{"formula": "Ga-site vacancy close to the interface of Si₃N₄ on the polar Al₀.₂₅Ga₀.₇₅N faces", "case": "3.9 Å into the Al0.25Ga0.75N from interface 2, the N face, (000-1), of Al0.25Ga0.75N against Si3N4, at a site bonded to 4 N", "xc": "HISS", "remark": "one site in one model; a nearby site is lower; a lower state of another sort isn't counted; the same calculation in HSE06 missed its lab check", "Fermi level position above the Al₀.₂₅Ga₀.₇₅N VBM where the stable charge state changes between 0 and -1 [eV]": 2.15}
{"formula": "ordered Mg₀.₅Zn₀.₅Se", "sg": "P-4m2, tetragonal", "case": "tantalum interstitial defect (Taᵢ), an ordered alloy", "xc": "hybrid DFT (HSE06)", "remark": "a lower state may be missing; this method missed its lab check", "highest stable defect charge state [e]": 3, "lowest stable defect charge state [e]": 0.00}
{"formula": "non-crystalline In–Ga–Zn oxide with [In]:[Ga]:[Zn] = 1:2:1", "case": "O atom (neighbours Zn at 1.92 Å (which has 4 O), Ga at 1.99 Å (5 O), Ga at 2.09 Å (6 O), In at 2.18 Å (6 O)), defect-free, quenched sample 8, 1 eV broadening, energy scale calibrated to ZnO's measured peak", "xc": "r2SCAN with half a core hole", "remark": "such values missed their lab check; a learned potential made the glass", "X-ray absorption onset E_onset at the O K edge (0.25 Mb criterion) [eV]": 532.26, "center of gravity of the O K-edge absorption from 528 to 548 eV [eV]": 539.14, "photon energy of the 1st of 2 absorption maxima at the oxygen K edge [eV]": 534.0, "energy of the 2nd of 2 maxima in the oxygen K-edge X-ray absorption spectrum [eV]": 541.2}
{"formula": "beta-silicon carbide", "case": "tin substituting for carbon (Sn_C), charge +3, 3 unpaired electrons, no free-carrier scattering, 1e20 defects/cm³", "xc": "HSE06 (partly with r2SCAN force constants) + T-matrix and Boltzmann transport", "remark": "the same calculation in r2SCAN missed its lab check on dopants that give free carriers; the defect's scattering is probably a little low; leaves out scattering by the defect's spin or reorientation; may not be converged in the phonon mesh; from a small supercell, whose images affect the defect strongly", "lattice thermal conductivity κ_L at 200 K [W/m-K]": 216, "lattice thermal conductivity κ_L at 400 K [W/m-K]": 150, "lattice thermal conductivity κ_L at 600 K [W/m-K]": 115}
{"formula": "TiN(001)/a-SiO₂/TiN(001) MIM structure with 1.7 added oxygen atoms per nm²", "case": "O atom (bonded to 2 Si at 1.62 to 1.65 Å with an angle of 127°; 2.8 Å from the defect's centre; 4.3 Å into the amorphous SiO2 from the electrode's outer plane) at N on O's site (1.9 Å into the amorphous SiO2 from the electrode's outer plane) in a stack", "xc": "PBEsol ΔSCF on r2SCAN geometries", "remark": "atoms' shifts narrowly missed their lab check; one small model of the interface; the oxide's binding energies are probably too high", "Fermi-level-referenced O 1s binding energy (calibrated with one measured line) [eV]": 532.44}
{"formula": "Lu-substituted Pbca Hf₀.₅Zr₀.₅O₂ (antipolar orthorhombic), Lu/(all cations) = 6.25%, compensating O vacancy site fraction = 1.56%", "case": "clamped to the polar phase's (111) plane at 0% biaxial strain, in its own lowest orientation, one quasi-random Hf15Zr15Lu2O63 cell", "xc": "r2SCAN+rVV10", "unit-cell volume per cation site [Å3]": 33.58, "mean in-plane stress (tensile positive) [GPa]": 0.5}
{"formula": "B–O bond scission by HF(aq) in the B(OH)₂-OSi(OH)₃ cluster model of borosilicate glass", "case": "6 further explicit waters, etchant at 1 mol/L, associative path", "xc": "ωB97M-V/SMD//B3LYP-D4", "remark": "this method missed its lab check", "electronic complexation energy (reactant complex minus separated reactants) [kJ/mol]": -58.7, "electronic energy of TS1 (B–F bond formation and H transfer) relative to the separated reactants [kJ/mol]": -41.8, "electronic energy of formation of the first intermediate (adduct) from the isolated reactants [kJ/mol]": -71.1, "electronic energy of the second transition state (hydrogen transfer) with respect to the isolated reactants [kJ/mol]": -46.1, "electronic energy of the second intermediate (adduct) relative to the isolated reactants [kJ/mol]": -54.0, "TS3 electronic energy (B-O bond breaks, vs. free reactants) [kJ/mol]": -45.2}
{"formula": "Ti at the symmetric Σ5 (210)[001] tilt GB in W (bcc)", "case": "substituting for W, 1.11 solute atoms per nm²", "xc": "r2SCAN + Landauer transport", "remark": "this method missed its lab check on pure metals' clean boundaries; may not be converged", "Δγ_GB (specific resistance change from the clean GB) [fΩ m²]": 0.070, "AR [fΩ m²]": 1.49, "R̄ [%]": 55.9, "Landauer conductance divided by cross-sectional area [×10¹⁵ S/m²]": 0.3756}
{"formula": "intermediate in the gas-phase ligand-exchange reaction Zr(CH₃)₂Cl₂ + Al(CH₃)₃ → Zr(CH₃)₃Cl + Al(CH₃)₂Cl", "case": "singlet, with both the old and the new bonds", "xc": "r2SCAN-D4//ωB97X-D3(BJ)", "remark": "not checked against measurements", "H − H(separated reactants) at 298 K [kJ/mol]": -52.9}
{"formula": "α-quartz SiO2", "sg": "P3221", "case": "Mg on Si's site next to S on O's site, charge -1, spin 1/2, about C1 symmetry, nucleus: Si with 3 O at 1.61 Å and 1 S at 2.08 Å, 2.08 Å from the atom with the most spin", "xc": "r2SCAN on HSE06 geometries", "remark": "the isotropic part lacks core polarization", "Si-29 contact hyperfine constant [MHz]": 27.8, "anisotropic HF interaction constant b for ²⁹Si (defined by A∥ = a + 2b) [MHz]": -1.44}
{"formula": "MoP (molybdenum phosphide)", "sg": "P-6m2, hexagonal", "case": "cadmium diffusing interstitially", "xc": "DFT (r2SCAN)", "remark": "not checked against measurements", "migration energy in the (001) plane [eV]": 1.12, "3D migration barrier [eV]": 2.17, "solution energy at the highest saddle point, relative to bulk Cd [eV]": 9.22, "energy of the true interstitial relative to the lowest-energy configuration, in which it occupies a host site [eV]": 0.85, "activation energy for migration as a true interstitial, with no stop on a host atom's site [eV]": 1.32}
{"formula": "gaseous PHCl2", "case": "name: dichlorophosphine", "xc": "binary-encounter-Bethe (BEB) theory on G0W0 levels//ωB97X-D3(BJ)", "remark": "this method missed its lab check", "maximum of the total ionization cross section σ_ion(E) for electron collisions [Å²]": 10.7}